DFT results

When Ti₃NbNi₄ (I4mm) is calculated with PBEsol, the longitudinal speed of sound in a polycrystal is 5.917 km/s, the transverse speed of sound in a polycrystal is 2.908 km/s and the elastic Debye temperature is 410.0 K. When Si5Ge2CSn2 (Cm) is calculated with MACE-MPA-0 (machine-learned potential), the longitudinal speed of sound in a polycrystal is 5.114 km/s, the transverse speed of sound in a polycrystal is 2.728 km/s and the elastic Debye temperature is 327.7 K.